[r2SCAN] Pd6Sn2Si in P-62m, (10-10) surface, 6.0 Å film: work function Φ = 4.6 eV
[SG4] AgFeY3 in P21/m, No. 11, (010) slab, 3.8 Å film: work function Φ = 2.8 eV
[HSE06] AgVZr in P4/nmm, No. 129, (101) slab, 11.8 Å film: work function Φ = 3.9 eV
[PBEsol] AuPdSn2Sr in P4/nmm, No. 129, (100) slab, 4.7 Å film: work function Φ = 3.5 eV
[PBEsol] Y3CuAl5, (10-10) film, about 12 Å thick (on the ordered crystal's own axes), with La for the outermost Y: work function Φ = 2.9 eV
[v2-sregTM] NbS8W3 in Pm, No. 6, 2D slab, 2 layers: work function Φ = 5.9 eV
[PBEsol] BaPt2Sb2 in C2/m, (110) surface, 4.8 Å film: work function Φ = 3.3 eV
[LDA] Ir3Mg2Sb, thin film exposing the (10-10) face, about 8 Å thick (on the ordered crystal's own axes), with Cd for the outermost Mg: work function Φ = 4.9 eV
[r2SCAN] Ca4Mg in I4/m, No. 87, (100) slab, 9.6 Å film: work function Φ = 2.7 eV
[PBEsol] Pd7SnGe2 in I4/mmm, (100) surface, 8.0 Å film: work function Φ = 4.6 eV
[r2SCAN] Ge2Rh4Y in P42/mnm, No. 136, (001) slab, 9.6 Å film: work function Φ = 4.4 eV
[mBEEF] AsSc5Se5 in C2/m, No. 12, (100) slab, 11.4 Å film: work function Φ = 3.8 eV
[r2SCAN] BCo in I41/amd, No. 141, (110) slab, 5.2 Å film: work function Φ = 5.3 eV
[r2SCAN] Ga2Sc2Zr, thin film exposing the (101) face, about 12 Å thick (on the ordered crystal's own axes), with Al for the outermost Ga: work function Φ = 3.4 eV
[r2SCAN+SOC] AuInSb in P3m1, (11-20) surface, 6.1 Å film: work function Φ = 4.5 eV
[HISS+SOC] WB2 in R-3m, (11-20) surface, 11.7 Å film: work function Φ = 4.5 eV
[r2SCAN] Au3Mg8Sn2 in Cmmm, No. 65, (010) slab, 13.7 Å film: work function Φ = 4.5 eV
[HSE06] MoW8 in I4/mmm, No. 139, (110) slab, 13.4 Å film: work function Φ = 4.9 eV
[r2SCAN] CaCu4Mg2 in I4/mmm, No. 139, (100) slab, 9.9 Å film: work function Φ = 4.0 eV
[vdW-DF-cx] IrNi4, (100) film, about 8 Å thick ({310} on the underlying cubic axes): work function Φ = 4.5 eV
[TM] Ti2WB2 in P4/mbm, (100) surface, 12.0 Å film: work function Φ = 4.0 eV
[MGGAC] Co2SnZr2 in P4/mbm, No. 127, (100) slab, 14.2 Å film: work function Φ = 3.5 eV
[mBEEF] AgBi2Pt in P-3m1, No. 164, (10-10) slab, 7.7 Å film (remark: doubtful): work function Φ = 4.4 eV
[r2SCAN] VPdAu in I4mm, (110) surface, 13.6 Å film: work function Φ = 4.4 eV